Within r2SCAN+rVV10//rev-vdW-DF2, the reaction cyclo[C(CHC)CH(O)CHCCCH]* → cyclo[C(CH)CH(O)CHCCCH]* + C* on Ru(10-11) (remark: the same calculation in rev-vdW-DF2 missed its lab check) is found to have a barrier height from the adsorbed reactant to the transition state of 1.02 eV.

Within r2SCAN+rVV10//rev-vdW-DF2, the elementary step N2* → 2N* on Mo(110) in the presence of 7.1 NH* per nm² (A = 1.12 nm²) (remark: the same calculation in rev-vdW-DF2 missed its lab check on clean surfaces' barriers; the layer has a lower arrangement that the search missed; the layer rearranges into a higher form than its reference, and a lower one may exist; the search may have missed a lower arrangement of the layer) is found to have a barrier height from the adsorbed reactant to the transition state of 0.77 eV, an E_a of the reverse step, with the products adsorbed apart as the reference of 3.06 eV and a change in apparent activation energy relative to the clean surface, both measured from the gas phase of 0.67 eV.

the dissociation step *CH3C(CH2)O → *CH3CO + *CH2 on the (111) facet of Cu was studied in RPBE//rev-vdW-DF2, where its barrier height from the adsorbed reactant to the transition state equals 1.61 eV.

Within RPBE//rev-vdW-DF2, the reaction Rh(acac)3* → Rh(acac)2* + acac* on Rh(111) precovered with 2.5 CH3 per nm² (1.57 nm² cell, acac: acetylacetonate) (remark: the layer rearranges into a higher form than its reference, and a lower one may exist; the search may have missed a lower arrangement of the layer; DFT didn't follow the whole path; the saddle is mainly another motion than the bond's breaking; the reactant is unbound in this method, so this means little) is found to have a barrier height from the adsorbed reactant to the transition state of 1.16 eV.

the reaction Al(CH3)Cl* → Al(CH3)* + Cl* on Al/Sc-terminated Al3Sc(111) was studied in r2SCAN+rVV10//rev-vdW-DF2 (remark: the same calculation in rev-vdW-DF2 missed its lab check), where its barrier height from the adsorbed reactant to the transition state equals 0.19 eV.

the reaction Ir(cyclo[CCH2CH2CHCHCH2CH2CH])(MeCp)* → Ir(MeCp)* + cyclo[CCH2CH2CHCHCH2CH2CH]* on Ir(111) was studied in r2SCAN+rVV10//rev-vdW-DF2 (remark: the same calculation in rev-vdW-DF2 missed its lab check; only an estimate, as no saddle converged), where its barrier height from the adsorbed reactant to the transition state equals 1.84 eV.

Within optB88-vdW//rev-vdW-DF2, the reaction AlH(acac)* → AlH* + acac* on Al-terminated RuAl(100) (acac: acetylacetonate) (remark: the same calculation in rev-vdW-DF2 missed its lab check; an earlier saddle may be higher; the saddle is mainly another motion than the bond's breaking) is found to have a barrier height from the adsorbed reactant to the transition state of 1.66 eV.

Within RPBE//rev-vdW-DF2, the reaction Ti(cyclo[CCHCHCHCH])* → Ti* + cyclo[CCHCHCHCH]* on Si-terminated C54-TiSi2(111) precovered with 2.2 Ti(Cp) per nm² (A = 1.82 nm²) (remark: only an estimate, as no saddle converged) is found to have a barrier height from the adsorbed reactant to the transition state of 2.01 eV.

Al–Br bond cleavage in Al(N(CH3)2)Br* to give Al(N(CH3)2)* and Br* on Al-terminated Al3Ta(110) was studied in RPBE//rev-vdW-DF2 (remark: the top lies below the separated reactants or products), where its barrier height from the adsorbed reactant to the transition state equals 0.64 eV.

SiClI_ads → SiI_ads + Cl_ads on silicon-terminated CoSi2(111) was studied in optB88-vdW//rev-vdW-DF2 (remark: the same calculation in rev-vdW-DF2 missed its lab check), where its barrier height from the adsorbed reactant to the transition state equals 0.67 eV.

Within rev-vdW-DF2, SiH3I(a) → SiH2I(a) + H(a) on NiSi(111)-Ni/Si (remark: this method missed its lab check; DFT didn't follow the whole path) is found to have a barrier height from the adsorbed reactant to the transition state of 0.20 eV and a transition-state energy referenced to the vapor-phase reactant of -0.34 eV.

the surface reaction CH2CHC_ads → CHCHC_ads + H_ads on single-crystal Ni(111) was studied in RPBE//rev-vdW-DF2, where its barrier height from the adsorbed reactant to the transition state equals 0.69 eV.

the decomposition of adsorbed SiBr2I to adsorbed SiBrI and adsorbed Br on the silicon-terminated (10-11) face of hexagonal MoSi2 was studied in r2SCAN+rVV10//rev-vdW-DF2 (remark: the same calculation in rev-vdW-DF2 missed its lab check; the surface itself rearranges), where its barrier height from the adsorbed reactant to the transition state equals 0.38 eV.

Within rev-vdW-DF2, the elementary step CHNH* → HCN* + H* on the Si-terminated (011) surface of IrSi (axes b < a < c) (remark: this method missed its lab check) is found to have a barrier height from the adsorbed reactant to the transition state of 1.65 eV.

the reaction W((CH3)3CN)2(N(CH3)2)2* → W(CH3C(CH2)(CH3)N)((CH3)3CN)(N(CH3)2)2* + H* on Si-terminated tetragonal WSi2(112) was studied in RPBE//rev-vdW-DF2, where its barrier height from the adsorbed reactant to the transition state equals 1.85 eV and its transition-state energy referenced to the vapor-phase reactant equals 1.76 eV.

Within r2SCAN+rVV10//rev-vdW-DF2, the dissociation step *CH3N(C)CHCN(C)CH3 → *CH3N(C)CHC + *CH3NC on the (0001) facet of Co (remark: the same calculation in rev-vdW-DF2 missed its lab check) is found to have a barrier height from the adsorbed reactant to the transition state of 0.68 eV.